First-principles data

Formula & Symmetry & Case & Method & Remark & Result \\
\hline
ordered Hf0.5Zr0.5O2 & Pc & vacancy–Mg defect pair (V_{O}–Mg_{Hf}), on the O site with 2 Hf + 1 Zr neighbours at a mean 2.11 Å, net spin 0 μB at charge 0 and 1 μB at charge -1 & HSE06 & the host also self-traps holes; such values missed their lab check & luminescence band width at 0 K for capture of a hole by the defect with charge -1 0.52 eV \\
pristine (101) face of TiO2 in the anatase structure & - & ordered monolayer of the phosphonic acid C7H9O3P (R-PO(OH)2 → RPO3H* + H*, R = benzyl, H* on a surface anion), 5.17 molecules per nm², 2 per cell & BEEF-vdW on rev-vdW-DF2 geometries & this kind of calculation missed its lab check; such changes were mostly too negative; protons moved, so the layer isn't quite the equation's product & work function shift ΔΦ on coating (vacuum-level step, excluding band bending) -1.20 eV \\